PBEsol, quasi-harmonic to first order gives La2Al2I in P63/mmc a mean linear CTE (300–1000 K, PBEsol) of 13.4 ×10⁻⁶ K⁻¹, an average linear thermal expansion coefficient at 300 K (PBEsol) of 12.8 ×10⁻⁶ K⁻¹ and an average Grüneisen parameter at 300 K (PBEsol) of 1.48. r²SCAN+rVV10 gives CaEuSnCl6 in P-6 (remark: the magnetic order is undecided) a largest atom-resolved magnetic moment of 6.87 Bohr magnetons, a magnetization of 0.38 T and a lowest energy among non-FM spin configurations, referenced to FM of 0.0 meV per magnetic atom. HSE06 predicts that ThCdTl2Se4 in P2/m has a theoretical band gap of 1.58 eV. r2SCAN gives LaTc4Ge2 in Cmmm a ρ_calc of 8.95 g/cm3, a formation energy with respect to competing phases of -56 meV per atom and a density of states at the Fermi energy of 0.51 per eV per atom. r2SCAN predicts that Ti3O4F4 in P-4m2 has a volume per atom of 11.7 Å³ per atom. r²SCAN, of the electrons alone, at long wavelengths predicts that TaScS4 in I-4 has an index of refraction (n) of 2.188 and a linear birefringence of 0.118. RPBE predicts that NiH in Fm-3m (compare: elements) has a RPBE equilibrium volume of 6.61 Å³ per atom and a ΔE_f (RPBE) of 0.047 eV atom⁻¹. When it is measured, the formation enthalpy is -4.4 kJ/mol. PBEsol predicts that NbBC in Cmcm has a net magnetization of 0.00 Bohr magnetons per atom.